Calculated properties

| Crystal | System | Method | Remark | Result |
|---|---|---|---|---|
| cubic SrTiO₃ (Pm-3m) with Sb at 6.25% of the Ti positions and a dopant density of 1.0 × 10²¹ /cm³ | periodic charge-neutral doping, pristine r2SCAN lattice constants, SOC not included | HSE06 on r2SCAN geometries | not checked against measurements; forms that distort the whole host were lower | ratio of free-electron concentration to dopant concentration 1 |
| Zn₂SnO₄ (P₄₁₂₂):Sb_Zn 6.25%, 1.5×10²¹ cm⁻³ | neutral dopant in a periodic supercell, site coordinated by 4 O, undoped r2SCAN lattice parameters, site symmetry 2, without SOC | TASK on r2SCAN geometries | not checked against measurements; one dopant per cell can't show mixed charge states | ratio of free-electron concentration to dopant concentration 1 |
| GaP (F-43m) with a substitutional tin concentration of 1.5×10²¹ cm⁻³ (6.25% of the gallium sublattice) | periodic charge-neutral doping, pristine r2SCAN lattice constants, SOC not included | HSE06 on r2SCAN geometries | not checked against measurements | ratio of free-electron concentration to dopant concentration 1; calculated undoped host band gap 2.263 eV |
| wz-CdS (P6_3mc) with Br substituting on 6.25% of the S sites, 1.2×10²¹ cm⁻³ | periodically repeated neutral impurity, at the pure host's r2SCAN+rVV10 lattice constants, SOC not included | LAK on r2SCAN geometries | not checked against measurements | ratio of free-electron concentration to dopant concentration 1 |
| cubic SrTiO₃ (Pm-3m) with H at 2.08% of the O positions and a dopant density of 1.0 × 10²¹ /cm³ | periodic charge-neutral doping, pristine r2SCAN lattice constants, SOC not included | TASK on r2SCAN geometries | not checked against measurements | ratio of free-electron concentration to dopant concentration 1 |
| α-Ga2O3 (R-3c) with Zr on 3.12% of the Ga sites (1.3×10²¹ cm⁻³) | periodic array of neutral dopants, at the undoped r2SCAN lattice, no spin-orbit coupling | TASK on r2SCAN geometries | not checked against measurements | ratio of free-electron concentration to dopant concentration 1 |
| InN (P63mc) with O on 2.78% of the N sites (8.9×10²⁰ cm⁻³) | periodic array of neutral dopants, at the undoped r2SCAN lattice, no spin-orbit coupling | HSE06 on r2SCAN geometries | not checked against measurements | ratio of free-electron concentration to dopant concentration 1; calculated undoped host band gap 0.660 eV |
| heavily rhenium-doped β-Ga₂O₃ (C2/m) with dopants occupying 4.17% of the gallium sites (1.6×10²¹ atoms/cm³) | dopants: neutral and periodic, site neighbors: 6 O, lattice: undoped r2SCAN, site symmetry: m, SOC: off | r2SCAN | not checked against measurements; one dopant per cell can't show mixed charge states; dopant states pin the Fermi level, so the carrier count is an estimate | ratio of free-electron concentration to dopant concentration 0.22 |